TiO2 (101) [I41/amd] on cubic ZnTe (110) was studied in r2SCAN+rVV10, where its interfacial work of separation equals 0.222 J/m², its closest atomic contact across the interface equals 2.69 Å and its interface dipole equals 0.124 eV.
Within r2SCAN+rVV10 with HSE06 band edges, F-43m ZnS(110) on I4/m Ga2Te5(121) is found to have a valence band offset E_v(ZnS) − E_v(Ga2Te5) of -0.872 eV and a conduction band offset E_c(ZnS) − E_c(Ga2Te5) of 1.04 eV.
an InSb0.0625As0.9375/AlSb0.875As0.125 heterostructure, pseudomorphic on InAs(001) was studied in HSE06+SOC, where its conduction band offset E_c(AlSb0.875As0.125) − E_c(InSb0.0625As0.9375) equals 1.35 eV, its valence band offset E_v(InSb0.0625As0.9375) − E_v(AlSb0.875As0.125) equals -0.0652 eV, its calculated E_g(InSb0.0625As0.9375) equals 0.212 eV and its calculated E_g(AlSb0.875As0.125) equals 1.50 eV.
Within HSE06+SOC, a Ga0.875In0.125As/In0.0625Al0.4375Ga0.5As heterostructure, pseudomorphic on Ga0.875In0.125As(001) is found to have a conduction band offset E_c(In0.0625Al0.4375Ga0.5As) − E_c(Ga0.875In0.125As) of 0.484 eV, a valence band offset E_v(Ga0.875In0.125As) − E_v(In0.0625Al0.4375Ga0.5As) of 0.240 eV, a calculated E_g(Ga0.875In0.125As) of 1.05 eV and a calculated E_g(In0.0625Al0.4375Ga0.5As) of 1.78 eV.
Fm-3m Al(100) on 4H SiC(10-10) was studied in r2SCAN+rVV10 with HSE06 band edges (remark: this method failed a lab check: a barrier's change between two metals on one substrate), where its Schottky barrier to the conduction band equals 1.62 eV and its Schottky barrier to the valence band equals 1.52 eV.
tetragonal MnTaN (P4/nmm) was studied in r²SCAN, where its shear modulus G equals 108 GPa and its modulus of elasticity equals 275 GPa.
orthorhombic perovskite NaMgF3 (010) on cubic perovskite SrMnO3 (100) was studied in r2SCAN+rVV10, where its interfacial work of separation equals 1.94 J/m², its closest atomic contact across the interface equals 1.94 Å and its interface dipole equals -1.29 eV.
F-43m CuBr(110) on Pca21 Bi2MoO6(100) was studied in r2SCAN+rVV10, where its interfacial work of separation equals 0.457 J/m², its closest atomic contact across the interface equals 1.88 Å and its interface dipole equals -0.0559 eV.
BaThN2 (P63/mmc) was studied in r²SCAN, where its magnetic moment per atom equals 0.00 Bohr magnetons per atom.
trigonal CaMg2Sb2 (10-11) on monoclinic Ta2O5 (100) was studied in r2SCAN+rVV10, where its interfacial work of separation equals 0.919 J/m², its closest atomic contact across the interface equals 2.06 Å and its interface dipole equals -0.688 eV.
Within r2SCAN+rVV10, tetragonal CrO2 (100) on orthorhombic CuTe (001) is found to have an interfacial work of separation of 0.371 J/m², a closest atomic contact across the interface of 3.07 Å and an interfacial contact potential of 1.88 eV.
Within r2SCAN+U, tetragonal KNaFeAlO4 (P41) is found to have a calculated minimum direct band gap of 3.72 eV.
a tetragonal Pr2O2Te (103)/cubic InP (110) heterostructure was studied in r2SCAN+rVV10 with HSE06 band edges (remark: 4f levels left out), where its valence band offset E_v(Pr2O2Te) − E_v(InP) equals 0.260 eV and its conduction band offset E_c(Pr2O2Te) − E_c(InP) equals 1.12 eV.
Fm-3m Au(111) on F-43m ZnTe(110) was studied in r2SCAN+rVV10 with HSE06 band edges (remark: this method failed a lab check: a barrier's change between two metals on one substrate), where its Schottky barrier to the conduction band equals 1.24 eV and its Schottky barrier to the valence band equals 0.792 eV. In the lab, Au on ZnTe shows a Schottky barrier for holes of 0.65 eV.
trigonal MgCl2 (0001) on orthorhombic RuSb2 (110) was studied in r2SCAN+rVV10, where its interfacial work of separation equals 0.208 J/m², its closest atomic contact across the interface equals 3.57 Å and its interface dipole equals -0.145 eV.
Within r2SCAN+rVV10, face-centered cubic Au (110) on α-GaF3 (10-14) (remark: this method failed a lab check: work of separation) is found to have an interfacial work of separation of 0.620 J/m².
Within r2SCAN+rVV10 with HSE06 band edges, an orthorhombic AlGaN2 (010) [wurtzite (10-10)]/β-TeO3 (01-12) heterostructure, fit 2 is found to have a valence band offset E_v(AlGaN2) − E_v(TeO3) of 0.980 eV and a conduction band offset E_c(AlGaN2) − E_c(TeO3) of 2.22 eV.
Within r2SCAN+rVV10 with HSE06 band edges, a cubic NaBr (110)/tetragonal CdGeAs2 (110) heterostructure, fit 2 is found to have a valence band offset E_v(NaBr) − E_v(CdGeAs2) of -2.91 eV and a conduction band offset E_c(NaBr) − E_c(CdGeAs2) of 1.97 eV.
tetragonal Pt2Si (112) on cubic BaSnO3 (110), fit 3 was studied in r2SCAN+rVV10 (remark: this method failed a lab check: work of separation), where its interfacial work of separation equals 1.70 J/m².
Within r²SCAN, amorphous SiO2/HfO2 with an oxide layer of 75% Be and 25% Tl (remark: a learned potential made the glass) is found to have a ΔV_T of -0.279 V, a thickness gain of 1.49 Å and a formation energy per cation from the crystalline oxide of 0.099 eV.
Within r2SCAN+rVV10 with HSE06 band edges, I41/a BaWO4(001) on P21/c Ca3WO6(001) is found to have a valence band offset E_v(BaWO4) − E_v(Ca3WO6) of -0.163 eV and a conduction band offset E_c(BaWO4) − E_c(Ca3WO6) of 1.43 eV.
Fm-3m RbBr(100) on R-3c IrF3(10-14), fit 2 was studied in r2SCAN+rVV10 with HSE06 band edges, where its valence band offset E_v(RbBr) − E_v(IrF3) equals -1.87 eV and its conduction band offset E_c(RbBr) − E_c(IrF3) equals 0.258 eV.
Within r2SCAN+rVV10, rhombohedral RbLuS2 (0001) on cubic SrTiO3 (100) is found to have an interfacial work of separation of 0.501 J/m², a closest atomic contact across the interface of 2.90 Å and an interface dipole of -2.74 eV.
hexagonal CdSe (10-10) on tetragonal BaWO4 (101) was studied in r2SCAN+rVV10, where its interfacial work of separation equals 0.475 J/m², its closest atomic contact across the interface equals 2.27 Å and its interface dipole equals 1.77 eV.